DFT results

Formula & Symmetry & Case & Method & Static refractive index in the independent-particle approximation & Static birefringence Δn (IPA) \\
\hline
trigonal titanium tin oxide Ti2SnO6 & P-31m & gap: G0W0, wavelength: 800, thickness: 500 & r²SCAN+rVV10 with independent particles and G0W0's gap, at long wavelengths & 2.25 & 0.139 \\
tetragonal copper cadmium gallium telluride CuCd2GaTe4 & I-42m & gap: own, wavelength: 589, thickness: 500 & r²SCAN with independent particles and HSEsol's gap, at long wavelengths & 2.93 & 0.027 \\
rhombohedral copper scandium selenide Cu3ScSe3 & R-3 & gap: HSE06, wavelength: 589, thickness: 500 & r²SCAN with independent particles and HSE06's gap, at long wavelengths & 3.156 & 0.219 \\
rhombohedral CaHfB2O6 & R-3 & gap: HSE06, wavelength: 589, thickness: 500 & r²SCAN with independent particles and HSE06's gap, at long wavelengths & 1.75 & 0.066 \\
Cs2ZrO3 & Cmcm & gap: HSE06, wavelength: 589, thickness: 500 & r²SCAN with independent particles and HSE06's gap, at long wavelengths & 1.82 & 0.054 \\
ilmenite-type zinc metatitanate & R-3 & gap: own, wavelength: 589, thickness: 500 & r²SCAN with independent particles and r²SCANh's gap, at long wavelengths & 2.23 & 0.153 \\